{"compound": "BaCaBiBr (barium calcium bismuth bromide)", "space_group": "R-3m, No. 166", "method": "PBEsol", "direction-averaged hole mass m_h (harmonic mean) [m_0]": 1.358}
{"compound": "HfNAt", "space_group": "Pmmn, No. 59", "method": "rev-vdW-DF2", "direction-averaged hole mass m_h (harmonic mean) [m_0]": 0.267, "Hill shear modulus [GPa]": 27.67, "modulus of elasticity (Hill average) [GPa]": 67.78, "ν (Hill average)": 0.225}
{"compound": "C8H10", "space_group": "P21/c", "system": "at 2 GPa", "method": "OFR2", "remark": "doubtful", "direction-averaged hole mass m_h (harmonic mean) [m_0]": 4.458}
{"compound": "Li6H2ClF3", "space_group": "Cm", "method": "r²SCAN+D3(BJ)", "remark": "doubtful", "direction-averaged hole mass m_h (harmonic mean) [m_0]": 1.740}
{"compound": "cubic RbNiF3", "space_group": "Pm-3m", "method": "r²SCAN", "remark": "doubtful", "direction-averaged hole mass m_h (harmonic mean) [m_0]": 7.840}
{"compound": "cesium hexafluoroaurate (CsAuF6)", "space_group": "R-3, No. 148", "method": "PBEsol", "remark": "doubtful", "direction-averaged hole mass m_h (harmonic mean) [m_0]": 6.266}
{"compound": "C5H9NSe3S", "space_group": "P1, No. 1", "method": "optB86b-vdW", "remark": "doubtful", "direction-averaged hole mass m_h (harmonic mean) [m_0]": 6.421}
{"compound": "Sn2SeTe", "space_group": "Pmn21", "system": "+2.4% uniaxial strain along [100]", "method": "r²SCAN+rVV10", "direction-averaged hole mass m_h (harmonic mean) [m_0]": 0.193, "strain energy [meV/atom]": 2.243, "uniaxial stress (tension positive) [GPa]": 0.988}
{"compound": "yttrium pyrosilicate (Y2Si2O7)", "space_group": "P2_1/m, No. 11", "system": "biaxial ε_∥ = +1%, (010) plane", "method": "PBEsol", "remark": "doubtful", "direction-averaged hole mass m_h (harmonic mean) [m_0]": 4.579}
{"compound": "CsY5S8 (cesium yttrium sulfide)", "space_group": "C2/m, No. 12", "method": "r²SCAN", "remark": "doubtful", "direction-averaged hole mass m_h (harmonic mean) [m_0]": 0.643}
{"compound": "HfSn4Se10 (hafnium tin selenide)", "space_group": "P-3m1, No. 164", "system": "biaxial ε_∥ = +0.5%, (0001) plane", "method": "r²SCAN+D3(BJ)", "direction-averaged hole mass m_h (harmonic mean) [m_0]": 0.812, "strain energy [meV/atom]": 0.507, "half-trace of the in-plane stress tensor (compression negative) [GPa]": 0.660}
{"compound": "ZnTiP2O8", "space_group": "C2/m, No. 12", "method": "r²SCAN", "direction-averaged hole mass m_h (harmonic mean) [m_0]": 2.104}
{"compound": "C2H4O2SSe", "space_group": "Pc, No. 7", "system": "uniaxial strain ε = -2% along [010]", "method": "HSE06+D3", "remark": "doubtful", "direction-averaged hole mass m_h (harmonic mean) [m_0]": 1.644}
{"compound": "As3N5", "space_group": "C2/c", "system": "at 15 GPa", "method": "PBEsol", "direction-averaged hole mass m_h (harmonic mean) [m_0]": 0.859}
{"compound": "TlInMnSnI6", "space_group": "R3, No. 146", "method": "PBEsol", "direction-averaged hole mass m_h (harmonic mean) [m_0]": 0.440, "largest local magnetic moment (spin contribution) [μB]": 4.157}
{"compound": "C10H12P2O4", "space_group": "P-1", "system": "at 0.5 GPa", "method": "r²SCAN+D3(BJ)", "direction-averaged hole mass m_h (harmonic mean) [m_0]": 1.937}